Simulation summary

## T-phase (P42/nmc) ZrO₂ (101) film with 5 layers of metal ions and vacuum on both sides, indexing cell 3.6 × 3.6 × 5.2 Å, biaxial strain: +1.5%, adsorbates: none
PBEsol on r2SCAN+rVV10 geometries results
remark: not checked against measurements; it may have no barrier to the lower form; only metastable
surface energy per unit area (mean of both faces, relative to the equally strained crystal): 1.25 J m⁻²
energy with respect to strain-free monoclinic bulk (P21/c): 457.5 meV per cation
absolute difference in E_vac between the top and bottom surfaces: 0.01 eV

## covellite CuS, geometry optimized at the r²SCAN level
LAK + Boltzmann transport with a constant mean free path results
remark: the same calculation in r2SCAN missed its lab check; so anisotropic that a polycrystal's value can lie far from the mean
n_H(295 K) from the magnitude of the mean Hall coefficient: 1.30 ×10²² cm⁻³
μ_H(295 K) per nm of mean free path: 2.18 cm² V⁻¹ s⁻¹

## zinc blende AlP, C substitutional on P (CP), N_defect = 1e20 cm^-3, charge state -1, free-carrier scattering omitted
HSE06 (partly with r2SCAN force constants) + T-matrix and Boltzmann transport results
remark: the same calculation in r2SCAN missed its lab check on dopants that give free carriers; the defect's scattering is probably a little low
⟨τ_ph-def⁻¹⟩ at 1 THz (IFC perturbation only): 0.018 ns⁻¹
⟨τ_ph-def⁻¹⟩ at 1.5 THz (IFC perturbation only): 0.12 ns⁻¹
⟨τ_ph-def⁻¹⟩ at 2 THz (IFC perturbation only): 0.55 ns⁻¹
⟨τ_ph-def⁻¹⟩ at 3 THz (IFC perturbation only): 5.3 ns⁻¹
⟨τ_ph-def⁻¹⟩ at 4 THz (IFC perturbation only): 29 ns⁻¹
⟨τ_ph-def⁻¹⟩ at 6 THz (IFC perturbation only): 120 ns⁻¹

## ferroelectric orthorhombic HfO₂, H interstitial neighboring a Si substitutional on Hf (Hᵢ–Si_Hf), charge -1, C1 symmetry, local vibrational mode: the 2nd highest of 6, a bend or wag of H across its bond to Si
HSE06 at r2SCAN's lattice results
harmonic frequency: 952 cm-1

## rock salt GaN with Y on 8.33% of the cation sites, stress-free, one quasi-random Ga44Y4N48 cell
r2SCAN+rVV10 results
average AIM (Bader) charge of Ga: 1.72 e
average AIM (Bader) charge of Y: 2.02 e
average AIM (Bader) charge of N: -1.75 e

## gas-phase fragmentation of ScCl₂⁺ to Cl⁺ and neutral ScCl
ωB97M-V//ωB97X-D3(BJ) results
remark: not checked against measurements; a ground state's spin is unsure; spin-contaminated
energy change on dissociation at 0 K: 10.78 eV

## LaRuSi2 in P21/m, r2SCAN structure, axes b < a < c
r2SCAN + spin-orbit coupling results
ρλ product (constant mean free path, from the direction-averaged conductivity): 21.0 ×10⁻¹⁶ Ω m²

## Ge(110) surface with its remaining dangling bonds terminated by H, reaction P(SiH3)3(g) → P(SiH3)2* + SiH3* (dissociative adsorption) at two bonded surface atoms (bare Ge and bare Ge), A = 1.36 nm² per surface cell
transition-state theory on rev-vdW-DF2//r2SCAN+rVV10 results
remark: r2SCAN+rVV10 missed its lab check on barriers
log10 of the rate constant in s⁻¹ from the adsorbed state at 300 °C: 8.7
log10 of the rate constant in s⁻¹ from the adsorbed state at 400 °C: 9.3
log10 of the rate constant in s⁻¹ from the adsorbed state at 500 °C: 9.7

## a-InGaZnO₄ (cooling rate 270 K/ps), Zn atom (bonded to 3 O; to 4 O without the defect; 2.52 Å from the defect) at an O vacancy holding two H (charge +2; as one H on metal and a hydroxyl; the missing O was bonded to 1 In, 1 Ga and 2 Zn; nearest metals Ga at 1.8 Å, In at 2.1 Å, Zn at 2.4 Å, Zn at 2.5 Å and In at 3.5 Å)
LAK on r2SCAN geometries results
remark: such values missed their lab check; a learned potential made the glass
electric quadrupole interaction constant C_Q(⁶⁷Zn): 51.5 MHz

## short-circuited Mo(110)/Hf₀.₅Zr₀.₅O₂(001)/Mo(110) capacitor with a polar Pca2_1 film, 8 cation planes thick, ordered alloy, bcc Mo strained to fit the film, abrupt single-domain model, polarization counted from cubic fluorite, with Ta in place of all the outermost cations and 1/2 O added for each outermost cation at its top interface, polarized away from the top interface
r2SCAN+rVV10 results
remark: not checked against measurements
ΔΦ_Bn (top interface, vs. stoichiometric interface): 0.40 eV

## bare AlN(101̄0), reaction Al(CH3)3(g) → Al(CH3)2* + CH3* (dissociative adsorption; Al(CH3)2 goes to the N atom and CH3 to the Al atom) at two bonded surface atoms (bare Al and bare N), A = 1.23 nm² per surface cell
RPBE//r2SCAN+rVV10 results
remark: not checked against measurements
precursor-state adsorption energy before reaction (negative = bound): -1.69 eV
reaction energy ΔE, separated reactants → product: -1.77 eV

## cubic GaP, Ta substitutional on Ga (TaGa), neutral defect with 2 unpaired electrons
HSE06 (partly with r2SCAN force constants) + T-matrix and Boltzmann transport results
remark: the same calculation in r2SCAN missed its lab check; leaves out scattering by the defect's spin or reorientation; from a small supercell, whose images affect the defect strongly
concentration of defects at which the phonon thermal conductivity at 300 K falls by 10%: 1.3e+18 cm^-3
concentration of defects at which the phonon thermal conductivity at 300 K falls by 50%: 2.8e+19 cm^-3

## α-cristobalite SiO₂(101) surface with 4.9 single silanol groups per nm², band of the symmetric C-H stretch of CH3 bonded to O (2 modes per cell) at the reacting site after the step O-H* + Si(nPr)(OMe)3 → O-Si(nPr)(OMe)2* + MeOH, in-plane cell area of 1.6 nm²
r2SCAN+rVV10 results
remark: not checked against measurements; the product may have lower forms
IR intensity per cell from the dynamic dipole normal to the surface: 48 km/mol

## gas-phase ion-pair formation e⁻ + ZrMeCl3 → ZrCl3⁺ + CH3⁻ + e⁻
CCSD(T)//ωB97X-D3(BJ) results
remark: not checked against measurements
thermodynamic threshold (T = 0 K): 10.83 eV

## gaseous AlCpMe2⁻, doublet, rearranged, anion of: (cyclopentadienyl)dimethylaluminium
ωB97X-D3(BJ) results
remark: the ion is at best metastable
charge on the Al atom from Hirshfeld population analysis (HPA): 0.16 e
net Hirshfeld spin population at the Al site: 0.71

## the reaction Ru(CH3NC(CH3)NCH2)(Me-amd)* → Ru(Me-amd)* + CH3NC(CH3)NCH2* on Ru(0001), Me-amd: N,N'-dimethylacetamidinate
harmonic transition-state theory on rev-vdW-DF2 results
remark: this method missed its lab check on barriers
log10 k_f(200 °C) in s⁻¹: 5.3
log10 k_f(300 °C) in s⁻¹: 7.1
log10 k_f(400 °C) in s⁻¹: 8.4
log₁₀(k_−1/s⁻¹), reverse step, per site with θ = 1 for each reacting adsorbate, T = 300 °C: 6.3

## In-doped wurtzite AlN with In on 25% of cation sites, filling adjacent (0001) planes one after another, σ = 0, Al₃₆In₁₂N₄₈ cell, lowest unconstrained +P → −P path found for 48 f.u.
HSE06 on r2SCAN+rVV10 geometries results
calculated E_g (at the transition state): 2.45 eV

## β-Si3N4(0001) with 6.0 OH and 6.0 NH per nm², etch step (*N)SiF3 + HF(g) + NH3(g) → *NH + NH3(g) + SiF4(g) (HF breaking the last Si-N back bond, with NH3 as the proton's relay; once the site has reacted with 2 HF), 1.50 nm² cell
r2SCAN+rVV10 results
remark: not checked against measurements; the surface is metastable, as it has a lower form
ΣE(isolated products) − ΣE(isolated reactants): -0.60 eV
overall reaction energy at the best site identified (reactants and products both separated): -0.72 eV
energy of the adsorbed products relative to the separated reactants: -1.62 eV
ΔE_des for removal of both gas-phase products: 1.01 eV

## HCOOH/(2×1)-O/Mo(110) with half a monolayer of threefold-site O, coverage 0.89 per nm², reacted: split into CHO2 (on Mo) and H (on O), 1 O-H bond opened
vdW-DF2 results
remark: not checked against measurements; other products may be lower
reactive adsorption energy from the gas (negative if exothermic): -1.19 eV

## interstitial H near the interface of Si₃N₄ on the polar faces of GaN, 1.8 Å into the amorphous Si3N4 from interface 2, the N face, (000-1), of GaN against Si3N4, bonded to 1 N at charge +1, bonded to 1 Si at charge -1, Fermi level at the VBM of GaN, against H2 molecules
r2SCAN meta-GGA results
remark: one site in one model; the H stays a proton, with its electrons on the stack's own atoms; not checked against measurements
E_f (q = 0): 0.30 eV

## first transition state in the aqueous oxidation of the Si-Ge bond of SiF3-GeH3 (a cluster model of SiGe) by peracetic acid, 3 further explicit waters, etchant at 1 mol/L, multistep oxidation; at this point: Si-O forms and H transfer
B3LYP-D4/C-PCM results
Si–Ge(leaving group) distance: 2.381 Å
modulus of the imaginary frequency ω_i: 296 cm-1
forming Si–O bond distance: 2.092 Å
∠(incoming group···central atom–leaving group): 87 degrees

## SiCl4 adsorbed on Si-terminated PtSi(011) (axes b < a < c)
detailed balance with unit sticking on optB88-vdW//rev-vdW-DF2 results
remark: the same calculation in rev-vdW-DF2 missed its lab check on binding energies
log₁₀ of the desorption rate coefficient in s⁻¹ at 200 °C: 10.9
log₁₀ of the desorption rate coefficient in s⁻¹ at 300 °C: 11.6
log₁₀ of the desorption rate coefficient in s⁻¹ at 400 °C: 12.1

## bare TiN(100), ordered monolayer of the thiol C10H5F17S (R-SH → RS* + ½ H2, R = 1H,1H,2H,2H-perfluorodecyl), 2.8 molecules per nm², 1 per cell
r2SCAN+rVV10 on rev-vdW-DF2 geometries results
remark: this kind of calculation missed its lab check; such changes were mostly too negative
ΔWF upon coating: 1.68 eV

## substitutionally doped 2H-WS₂ (P63/mmc, P on S, site fraction 6.25%, N_P = 2.3×10²¹ cm⁻³), bulk layered structure, periodically repeated neutral impurities, r2SCAN+rVV10 lattice of the pure host, spin-orbit coupling not included
HSE06 on r2SCAN+rVV10 geometries results
remark: not checked against measurements
folding-corrected band slope dE/dk at the Fermi surface relative to the undoped band's: 1.07
Bloch character of the unfolded band at the Fermi energy: 87 %
contribution of phosphorus orbitals to the band on the Fermi surface (FS): 4.7 %
site-projected band weight at the Fermi surface (replaced atom, before doping): 1.7 %